Computed values

| Formula | Space group | Case | Method | Result | experiment |
|---|---|---|---|---|---|
| TaMoAs2I2 | No. 8 | - | PBE+D3(BJ) | lattice constant a 12.86 Å; lattice constant b 3.489 Å; lattice constant c 6.058 Å; density 8.419 g/cm³; mean distance to the nearest neighbour 2.626 Å; β of the conventional cell 99.02 ° | - |
| ordered Mg0.5Zn0.5Cl2 | No. 12 | - | PBE+D3(BJ) | lattice constant a 11.87 Å; lattice constant b 3.584 Å; lattice constant c 6.199 Å; density 2.961 g/cm³; mean distance to the nearest neighbour 2.479 Å; β of the conventional cell 100.0 ° | - |
| Ta2W3CN4 | No. 187 | S substitutional on C (S_C), sublattice concentration 1/4 | GGA-PBEsol | lattice constant a 2.915 Å; lattice constant c 14.42 Å; mean distance from the doped site to its 6 nearest neighbours 2.319 Å; change in volume per atom 1.608 % | - |
| ordered Hf0.5Zr0.5C | No. 123 | O substitutional on C (O_C) (next to 2 Hf and 4 Zr), O doping level: 12.5% | r²SCAN | lattice constant a 3.292 Å; lattice constant c 4.663 Å; mean distance from the doped site to its 6 nearest neighbours 2.365 Å; change in volume per atom -0.972 % | - |
| HfMo2 | No. 227 | Zr substitutional on Hf (Zr_Hf), sublattice concentration 1/8 | GGA-PBEsol | lattice constant a 7.500 Å; mean distance from the doped site to its 16 nearest neighbours 3.148 Å; change in volume per atom 0.188 % | - |
| YSc3AlN5 | R3m | - | GGA-PBE | lattice constant a 3.202 Å; lattice constant c 39.03 Å | - |
| rock salt zinc sulfide | No. 225 | - | DFT-LDA | lattice constant a 4.967 Å; density 5.283 g/cm³; mean distance to the nearest neighbour 2.483 Å; mean distance from Zn to its 6 nearest neighbours 2.483 Å | ZnS (wurtzite, P63mc): density = 4.1 g/cm³ (synthetic) |
| HfTaSi2 | No. 166 | - | GGA-PBEsol | lattice constant a 3.668 Å; lattice constant c 18.14 Å; density 9.794 g/cm³; mean distance to the nearest neighbour 2.583 Å; shortest distance between two atoms 2.564 Å | - |